First-principles data

Formula & expt. & Functional & Calculated band gap [eV] \\
\hline
thallium indium sulfide-III & TlInS2 (C2/c): band gap = 2.2 eV (indirect) & HSE06+D3 & 0.77 \\